Within r²SCAN+rVV10, from the optical spectrum, YGeS in P4/nmm, tetragonal is found to have a Drude plasma frequency of 5.62 eV. BaAlGe in P-6m2, hexagonal was studied in r²SCAN, from the optical spectrum, where its Drude plasma frequency equals 3.41 eV.